Crystal & Space group & Theory & Result & lab value \\
\hline
hexagonal yttrium oxide & P$\bar{3}$m1 & DFT-LDA & mean electronic relative permittivity 4.474; long-wavelength refractive index (mean over directions) 2.115; birefringence (extraordinary less ordinary index) -0.045 & Y2O3 (Ia-3): electronic permittivity 3.7 (square of refractive index), refractive index 1.87 (at 5000 nm) \\
La$_{2}$GaNiO$_{6}$ & R$\bar{3}$ & PET-OMat-S (machine-learned potential) & volume 12.0 Å³ per atom & - \\